Calculated properties

PET-MAD-S 1.6 (machine-learned potential) predicts that Ag₃AsSe₄ in Pmn2₁ has an elastic Debye temperature θ_D of 159.0 K. SOGGA predicts that the (112̄0) surface plane of Zr₂Pd₃NiAl₂ in P3m1 (4.2 Å film) has a vacuum work function of 4.4 eV. r²SCAN predicts that the point defect Be_Si in CrB-type ScSi (1 in 14) has a cell length a of 3.986 angstrom, a length of lattice vector b of 9.880 angstrom, a lattice parameter c of 3.662 angstrom, a doped-site bond distance d_avg, averaged over the 2 nearest neighbours of 2.257 angstrom and an atomic volume change ΔΩ/Ω_0 of -0.303 %. HSE gives the (001) surface plane of CrAsTe in P2₁3 (6.3 Å film) a total magnetic moment per atom of 1.0 μB/atom. HSE predicts that S substituting for Cl in Sn2F3Cl in P213 (1 in 4) has a calculated max. energy gap near E_F of 3.406 eV, a calculated E_gap (HOMO-LUMO) of 0.000 eV, a net μ_spin per cell of 0.989 μB and a largest atomic spin magnetic moment of 0.324 μB. r²SCAN gives the (112̄0) surface plane of TiTaW in P3m1 (4.5 Å film) a γ_surf of 2.6 J/m^2. rev-vdW-DF2 predicts that a 2D sheet of ZrTi₂Se₆ in C2/m (1 layer) has a density of states within about 0.2 eV of the Fermi energy of 0.263 states/eV per atom. GGA-PBEsol predicts that a neutral S vacancy (5-fold site) in Ge6S3SeTe2 in P1 (24-atom cell, from the pure elements) has a defect formation energy of 2.1 eV.